DFT results

Formula & Space group & System & Theory & Remark & Result \\
\hline
Zr & P63/mmc & slip by 1/3[-12-10] on (10-10), under 3% compressive strain along the plane's normal, counting the work against that constant stress & RPBE on r²SCAN geometries & not checked against measurements & unstable stacking fault energy γ$_{usf}$ with relaxation only normal to the slip plane 304 mJ/m² \\
Ru(0001) surface with a 1/4 ML p(2×2) oxygen adlayer in hcp hollow sites & - & C atom (bonded to H, C and N; C-C 1.36 Å, C-N 1.37 Å) of intact adsorbed imidazole, at a coverage of 0.99/nm² & r²SCAN ΔSCF on r²SCAN+rVV10 geometries & not checked against measurements; the hole is probably overscreened in this small cell & core-level C 1s binding-energy shift (relative to C bonded to H, C and N in gaseous imidazole, 1.37 and 1.37 Å from its heavy neighbours, after adding the adsorbate-free surface's work function) -0.22 eV; final-state (screening) part of the C 1s shift (relative to C bonded to H, C and N in gaseous imidazole, 1.37 and 1.37 Å from its heavy neighbours, after adding the adsorbate-free surface's work function) -2.07 eV \\
a-Y$_2$Si$_2$O$_7$ & - & reaction Si-O + H2O → Si-OH + H-O of one molecule with one Si-O bond, for cleavage of one typical Si–O bond of length 1.64 Å, Si center bound to 4 O, departing O bound to 1 Si and 2 Y, angles at O of 97° and 124° to the bond & r²SCAN on r²SCAN+rVV10 geometries & barely checked against measurements; a learned potential made the glass; other bonds change too; probably about 0.2 eV too low, to judge by coupled cluster on molecules; the search is unsure in glasses with a metal; the highest of 2 saddles; includes the molecule's move from another atom, where it may react more easily; a higher saddle may lie on the way & barrier height from the molecule's lowest-energy configuration adjacent to the bond 1.49 eV \\
aqueous cleavage of the Hf-N bond of Hf(NH2)3-NHHf(NH2)3 (a cluster model of a nitrogen-rich nitride of Hf) by HCl & - & via initial addition of the incoming ligand to the metal, 1 M etchant as a preformed complex, 3 added explicit waters & ωB97M-V/SMD//B3LYP-D4 & this method missed its lab check; includes the metal's uptake of water; the metal may hold too few waters; forms with a further bridge, which can be much lower, were left out & electronic energy ΔE of the prereaction complex referenced to the free reactants -544.7 kJ mol⁻¹; electronic energy change from separated reactants to the intermediate in which the metal has gained a ligand other than water and the bond is still intact -572.9 kJ mol⁻¹; electronic energy of the product complex relative to the isolated reactants -516.1 kJ mol⁻¹ \\